Calculated properties

Formula & Space group & Case & Functional & Remark & Result \\
\hline
Hg₂SiSe₄ & P4̄2m & carriers: holes, per-atom: 0.1 & DFT (r2SCAN) & - & r2SCAN-calculated critical temperature for superconductivity at a hole doping level of 0.1 per atom 2.3 K; anisotropic Tc at a doping of 0.1 holes per atom (r2SCAN) 2.5 K; r2SCAN electron-phonon coupling constant λ at a doping of 0.1 holes per atom 0.71; Allen–Dynes log-average phonon frequency (0.1 holes/atom, r2SCAN) 6.5 meV \\
MoTi₂Zr & Fm3̄m & - & DFT (r2SCAN) & - & net magnetization 0.65 μB per atom \\
Pt₂BeS₃ & I4̄m2 & - & hybrid DFT (HSE06) & - & cell volume per atom 17.2 A^3/atom \\
calcite-type gallium borate & R3̄c & temperature: 300, grain: 20 & Boltzmann equation in PET-MAD, on a structure that the potential relaxed and DFT didn't & - & MLIP-BTE fraction of phonon thermal conductivity arising from intermode tunneling at 300 K 2.47 %; relative weight of the four-phonon channel in the scattering of phonons that carry heat, from MLIP-based Boltzmann transport at 300 K 3.4 %; cutoff MFP giving half of the total lattice thermal conductivity at 300 K by the BTE with a machine-learned force field 29.8 nm; κph(300 K) along a from Boltzmann transport with a machine-learned force field 14.92 W m⁻¹ K⁻¹; κph,b (300 K, MLIP + BTE) 14.92 W m⁻¹ K⁻¹; κL along c at 300 K (MLIP-BTE) 16.15 W m⁻¹ K⁻¹ \\
Ta₃Ti₇C₈ & Pm & - & DFT (PBEsol) & - & cell volume per atom 11.1 A^3/atom \\
germania (001) surface & P2/m & - & DFT (r2SCAN) & - & surface energy per unit area 1.00 J/m² \\
chalcopyrite magnesium silicon phosphide (110) surface & - & - & r2SCAN+rVV10 & - & surface energy per unit area 1.02 J/m² \\
BiDySbAsSe₆ & P2₁/m & - & Meep, on r2SCAN with the gap of HSE06 & a lower bound & wire grid polarizer contrast ratio at 365 nm 67.6 dB \\
SnZr₅Te₂ (100) surface & I4/mcm & - & r2SCAN+rVV10 & - & surface energy per unit area 1.45 J/m² \\
Pd₂CuO₃ & Cccm & - & r2SCAN+rVV10 & - & cell volume per atom 11.7 A^3/atom \\
Li2VO2 & P-3m1 & - & DFT (r2SCAN) & - & modulus of rigidity (G) 85 GPa; Young's modulus 207 GPa \\
LaSiSb (130) surface & Cmcm & - & DFT (r2SCAN) & - & surface energy per unit area 0.78 J/m² \\